{"formula": "SnGeSi₄N₈", "sg": "Pm", "xc": "revPBE+D3(BJ)", "remark": "doubtful: it includes the strain energy of another functional's geometry", "formation energy from the elements [eV atom⁻¹]": -0.6}